Simulation summary

TiTaSe in P4/nmm was studied in r²SCAN+D3(BJ), where its unit cell dimension a equals 3.343 Å, its unit-cell parameter c equals 9.775 Å, its volumetric mass density equals 9.355 g cm⁻³, its mean nearest-neighbour (NN) spacing equals 2.635 Å and its mean bond length at the Se site for 5-fold coordination equals 2.614 Å. Within HSE06, CaAuHg3 in I4mm is found to have a lowest zone-center optical phonon frequency (negative if imaginary) of 32.77 1/cm. Within r²SCAN+SOC, BaCd2AgSi in I4mm is found to have a calculated E_gap of 0.00 eV. Within PBEsol, BaZnSbH in P3m1 is found to have a me* of 0.17 m0. TiZn2Si in C2/m was studied in BEEF-vdW, where its cell volume per atom equals 14.5 A^3/atom. Fe2Ga2S5 in P-3m1 (ε_[11-20] = +2.4%, uniaxial) was studied in PBEsol+DMFT (remark: not the ground state), where its largest lasting magnetic moment of any d shell in the paramagnetic regime equals 3.775 μB and its highest instantaneous on-site magnetic moment of the d electrons equals 3.810 μB. Within PET-OMAD-S (machine-learned potential), CuAgZnGeS4 in I-4 (remark: without LO-TO splitting) is found to have a top zone-centre optical mode of 357 1/cm. SrTiSb in I4/mmm ((110) in-plane biaxial strain of +1%, no out-of-plane cell relaxation) was studied in PBEsol, where its lowest zone-center optical phonon frequency (negative if imaginary) equals 79.31 1/cm. wurtzite AlN in P63mc was studied in r²SCAN, where its C44 equals 124.4 GPa, its Poisson's ratio νH in the Hill approximation equals 0.239, its polycrystalline P-wave velocity equals 10.92 km/s, its transverse elastic wave velocity in the polycrystal equals 6.392 km/s and its elastic-constant Debye temperature TD equals 967.3 K. Experiment gives it a C44 of 124 GPa (wurtzite), a Poisson's ratio of 0.25 (ceramic, hot-pressed), a longitudinal speed of sound of 11.27 km/s, a transverse speed of sound of 6333 m/s (wurtzite) and a Debye temperature of 1150 K (298 K). Within PBEsol, LiNO3 in R-3c is found to have a ΔHf of -1.09 eV per atom. Experimentally, LiNO3 (R-3c) has a formation enthalpy of -483.1 kJ/mol (298 K). Ag4Br2I3Cl3 in Cm was studied in TPSS, where its D(E) averaged from about 0.4 eV below to about 0.4 eV above EF equals 0.611 states/eV per atom. Within r²SCAN+rVV10, YNiHgGe2 in I-4m2 (+1.5% biaxial strain parallel to (001)) is found to have a D(E) averaged from about 0.2 eV below to about 0.2 eV above EF of 0.253 states/eV per atom, a strain energy Es of 3.559 meV atom⁻¹ and a mean in-plane normal stress in the tension-positive convention of 1.913 GPa. Ta4AuC2As in P-6m2 was studied in PBEsol, where its bulk resistivity at room temperature equals 30.9 micro-ohm cm. Within r²SCAN+SOC, RuO2 in P42/mnm (+3% biaxial strain in the (110) plane, other dimensions held) is found to have a D(E) averaged from about 0.2 eV below to about 0.2 eV above EF of 0.530 states/eV per atom, a strain energy Es of 40.58 meV atom⁻¹ and a mean in-plane normal stress in the tension-positive convention of 19.32 GPa. RbYO2 in P63/mmc was studied in LDA (remark: doubtful: it includes the strain energy of another functional's geometry), where its ΔHf equals -3.05 eV per atom. Hg3ZnSeTe3 in Pmm2 was studied in HISS, where its calculated E_gap equals 0.66 eV. Mg3ZnS3Te in R3m was studied in TASK (remark: doubtful), where its mh* (harmonic average over directions) equals 0.653 m0. Ta4WN5 in P-6m2 was studied in SevenNet-l3i5 (machine-learned potential), where its ΔHf equals -0.94 eV per atom. Within PET-OMat-S (machine-learned potential), GaAlB2As2P2 in Pm is found to have a cell volume per atom of 17.3 A^3/atom. Within PBEsol, TaV3CN in Imm2 is found to have a calculated E_gap of 0.00 eV. Within HSE06+D3, 2H-WS2 in P63/mmc is found to have a calculated E_gap of 1.67 eV. In experiments on it, the band gap is 1.35 eV (indirect). SnIn2Se2Te2 in R3m was studied in r²SCAN+rVV10, where its ΔHf equals -0.47 eV per atom. F in I4/m was studied in r²SCAN+D3(BJ) (remark: doubtful), where its calculated E_gap equals 4.10 eV. Rh7Ga in Fm-3m (ε_[001] = +1.6%, uniaxial) was studied in HSE06, where its lowest zone-center optical phonon frequency (negative if imaginary) equals 115.7 1/cm. CeAu2Mg in Fm-3m was studied in LDA (remark: doubtful: it includes the strain energy of another functional's geometry), where its ΔHf equals -0.59 eV per atom. Within B3LYP, CsFeF6 in R-3m is found to have a bulk modulus K of 11 GPa. AlB2PAs2 in Imm2 (+3.6% uniaxial strain along [010], other dimensions held) was studied in PET-OMat-S (machine-learned potential), where its lowest zone-center optical phonon frequency (negative if imaginary) equals 161.2 1/cm. Within PET-MAD-S 1.6 (machine-learned potential), MgSiPAs in I212121 is found to have a bulk modulus K of 66 GPa. Li2YGaTe4 in I-4 was studied in PBEsol, where its ΔHf equals -0.79 eV per atom. K2BaMo2O8 in R-3m (ε_[1-100] = -2%, uniaxial) was studied in r²SCAN, where its calculated Eg^dir equals 5.024 eV. Within WC, Pb3Ge5 in Amm2 (+1.5% biaxial strain parallel to (010)) is found to have a D(E) averaged from about 0.2 eV below to about 0.2 eV above EF of 0.232 states/eV per atom. Within PET-MAD-S 1.6 (machine-learned potential), Ta2PtAl3 in R-3m is found to have a GH of 112.9 GPa, a modulus of elasticity (Hill average) of 280.2 GPa, a C11 of 321.9 GPa, a C12 of 96.88 GPa, a C13 of 102.6 GPa and a C33 of 380.8 GPa.